With DFT (PBEsol), we obtain for a 2-atom W cluster on α-cristobalite SiO2(101) with 4.9 Si-CH3 per nm² (unreacted with the surface) (remark: the same calculation in r2SCAN+rVV10 missed its lab check) an energy of the heaped or upright form less the flat-lying form of -0.21 eV.
Calculations on a cluster of 5 copper atoms on a (100)-oriented Si0.5Ge0.5 substrate whose (2×1) surface is passivated with one H per dimer atom (unreacted adsorbed state) with DFT (PBEsol) (remark: the same calculation in r2SCAN+rVV10 missed its lab check; rests on an intact structure that is metastable against reacting with the surface) yield an energy of the heaped or upright form less the flat-lying form of 0.27 eV.
Calculations on a 6-atom Rh cluster on TiN(111), with a full layer of O in the places of the next N (unreacted with the surface) with DFT (PBEsol) (remark: the same calculation in r2SCAN+rVV10 missed its lab check; rests on an intact structure that is metastable against reacting with the surface; the program warned about an electronic state; its magnetic state differs between methods; an idealized termination) yield an energy of the heaped or upright form less the flat-lying form of -2.03 eV.
Calculations on Ag cluster with 4 atoms on Ta(110) (unreacted adsorbed state) with DFT (PBEsol) (remark: the same calculation in r2SCAN+rVV10 missed its lab check) yield an energy of the heaped or upright form less the flat-lying form of 1.26 eV.
Calculations on Ti cluster with 6 atoms on Cu(100) (unreacted adsorbed state) with DFT (PBEsol) (remark: the same calculation in r2SCAN+rVV10 missed its lab check; a larger cell may hold a lower, longer shape; rests on an intact structure that is metastable against reacting with the surface; its magnetic state differs between methods) yield an energy of the heaped or upright form less the flat-lying form of 0.25 eV.
With RPBE, we obtain for a 3-atom Rh cluster on bare TaC(100) (unreacted with the surface) (remark: the same calculation in r2SCAN+rVV10 missed its lab check) an energy of the heaped or upright form less the flat-lying form of 1.58 eV.
With r2SCAN+rVV10, we obtain for Au_3 cluster on the clean GaN(10-10) surface (unreacted adsorbed state) (remark: this method missed its lab check; the flat form isn't level) an energy of the heaped or upright form less the flat-lying form of 0.59 eV.
With r2SCAN+rVV10, we obtain for Pt cluster with 2 atoms on W(110) (unreacted adsorbed state) (remark: this method missed its lab check) an energy of the heaped or upright form less the flat-lying form of 4.00 eV.
Calculations on In_4 cluster on the clean MgO(100) surface (unreacted adsorbed state) with DFT (PBEsol) (remark: the same calculation in r2SCAN+rVV10 missed its lab check) yield an energy of the heaped or upright form less the flat-lying form of 0.98 eV.
With r2SCAN+rVV10, we obtain for a 5-atom W cluster on bare Si(100), with buckled dimers (p(2×2)) (unreacted with the surface) (remark: this method missed its lab check; an atom lies within the surface; a larger cell may hold a lower, longer shape; rests on an intact structure that is metastable against reacting with the surface; the flat form isn't level) an energy of the heaped or upright form less the flat-lying form of 0.42 eV.
Calculations on Cu_6 on clean rutile TiO2(110) (unreacted adsorbed state) with DFT (PBEsol) (remark: the same calculation in r2SCAN+rVV10 missed its lab check; depends on the slab's thickness) yield an energy of the heaped or upright form less the flat-lying form of -0.03 eV.
With RPBE, we obtain for Au cluster with 6 atoms on Mo(110) (unreacted adsorbed state) (remark: the same calculation in r2SCAN+rVV10 missed its lab check) an energy of the heaped or upright form less the flat-lying form of 0.71 eV.
Calculations on Mn 3-mer on monolayer hexagonal BN (unreacted adsorbed state) with DFT (PBEsol) (remark: the same calculation in r2SCAN+rVV10 missed its lab check) yield an energy of the heaped or upright form less the flat-lying form of -0.44 eV.
Calculations on Rh_4 cluster on monolayer MoTe2 (unreacted adsorbed state) with HSE06+D3(BJ)//r2SCAN+rVV10 (remark: the same calculation in r2SCAN+rVV10 missed its lab check; the program warned about an electronic state; the flat form isn't level) yield an energy of the heaped or upright form less the flat-lying form of -0.05 eV.
With DFT (PBEsol), we obtain for W_5 on clean Ta-terminated θ-TaN(0001) (unreacted adsorbed state) (remark: the same calculation in r2SCAN+rVV10 missed its lab check; a larger cell may hold a lower, longer shape) an energy of the heaped or upright form less the flat-lying form of 1.29 eV.
With r2SCAN+rVV10, we obtain for the Rh_4 cluster on the clean wurtzite ZnO(10-10) surface (unreacted adsorbed state) (remark: this method missed its lab check; its magnetic state differs between methods; the flat form isn't level) an energy of the heaped or upright form less the flat-lying form of -0.06 eV.
With rev-vdW-DF2, we obtain for a 4-atom Ag cluster on bare α-Al2O3(0001) (unreacted with the surface) (remark: the same calculation in r2SCAN+rVV10 missed its lab check; the flat form isn't level) an energy of the heaped or upright form less the flat-lying form of 0.38 eV.
With HSE06+D3(BJ)//r2SCAN+rVV10, we obtain for Fe_6 cluster on monolayer WSe2 (unreacted adsorbed state) (remark: the same calculation in r2SCAN+rVV10 missed its lab check; a much lower form may have been missed) an energy of the heaped or upright form less the flat-lying form of -0.95 eV.
Calculations on 4-atom iridium cluster on an unsupported MoS2 monolayer with one out of 16 upper-layer S atoms missing (unreacted adsorbed state) with HSE06+D3(BJ)//r2SCAN+rVV10 (remark: the same calculation in r2SCAN+rVV10 missed its lab check; the program warned about an electronic state) yield an energy of the heaped or upright form less the flat-lying form of -1.31 eV.
Calculations on Au_6 on Ru(0001)-(2×2)-O (0.25 ML, hcp sites) (unreacted adsorbed state) with DFT (PBEsol) (remark: the same calculation in r2SCAN+rVV10 missed its lab check; a larger cell may hold a lower, longer shape) yield an energy of the heaped or upright form less the flat-lying form of 0.21 eV.
Calculations on a 3-atom silver nucleus on the clean monoclinic HfO2(-111) surface (unreacted adsorbed state) with rev-vdW-DF2 (remark: the same calculation in r2SCAN+rVV10 missed its lab check) yield an energy of the heaped or upright form less the flat-lying form of 0.13 eV.
Calculations on Cu_3 cluster on the clean AlN(10-10) surface (unreacted adsorbed state) with r2SCAN+rVV10 (remark: this method missed its lab check; the heaped form may be barely stable, or a saddle) yield an energy of the heaped or upright form less the flat-lying form of 1.12 eV.
With DFT (PBEsol), we obtain for Rh cluster with 5 atoms on Pt(111) (unreacted adsorbed state) (remark: the same calculation in r2SCAN+rVV10 missed its lab check) an energy of the heaped or upright form less the flat-lying form of 0.72 eV.
Calculations on Ru_4/β-Si3N4(0001) (bare surface) (unreacted adsorbed state) with HSE06+D3(BJ)//r2SCAN+rVV10 (remark: the same calculation in r2SCAN+rVV10 missed its lab check; the surface is metastable, as it has a lower form) yield an energy of the heaped or upright form less the flat-lying form of 0.71 eV.
Calculations on graphene-supported Rh_2 cluster (unreacted adsorbed state) with DFT (PBEsol) (remark: the same calculation in r2SCAN+rVV10 missed its lab check) yield an energy of the heaped or upright form less the flat-lying form of 0.85 eV.
With rev-vdW-DF2, we obtain for a 2-atom Cu cluster on bare hexagonal La2O3(0001) (unreacted adsorbed state) (remark: the same calculation in r2SCAN+rVV10 missed its lab check) an energy of the heaped or upright form less the flat-lying form of 0.12 eV.
Calculations on Co_4 cluster on monolayer WS2 (unreacted adsorbed state) with HSE06+D3(BJ)//r2SCAN+rVV10 (remark: the same calculation in r2SCAN+rVV10 missed its lab check) yield an energy of the heaped or upright form less the flat-lying form of -0.87 eV.
With r2SCAN+rVV10, we obtain for Ag cluster with 3 atoms on Co(0001) (unreacted adsorbed state) (remark: this method missed its lab check) an energy of the heaped or upright form less the flat-lying form of 1.25 eV.
With DFT (PBEsol), we obtain for a 5-atom Cu cluster on Ir(111) (unreacted with the surface) (remark: the same calculation in r2SCAN+rVV10 missed its lab check) an energy of the heaped or upright form less the flat-lying form of 0.85 eV.